Computed values

compound, symmetry, case, functional, remark, E_bind (positive = bound) for S_O⁶⁺ + W_Hf²⁺ -> (S_O-W_Hf)⁸⁺ [eV]
monoclinic HfO₂, "P2₁/c, #14", W-for-Hf substitution complexed with a S-for-O substitution, PBE0, S_O–W_Hf(+8) may not be converged; the host may rearrange around S_O–W_Hf(+8); the host may rearrange around S_O(+6); S_O(+6) may not be converged; a level of S_O–W_Hf may be missing, -2.04